Calculated properties

* SiC (space group F-43m), tungsten on the silicon sublattice at the C-core 90° Shockley partial dislocation, Burgers vector 1/6⟨112⟩, line along ⟨110⟩, glide plane (111), core structure: glide set, with the double-period reconstruction, one defect per 12.3 Å of line: r2SCAN meta-GGA nearest-neighbor distance of W at the dislocation core, charge state 0 1.83 angstrom, Loewdin partial charge of the tungsten atom at the dislocation core, for overall defect charge 0 1.16 e, distance from the dislocation core center to the most stable site, q = 0 0.6 angstrom, Voronoi excess volume, before segregation, of its most favourable core site at charge 0 5.1 %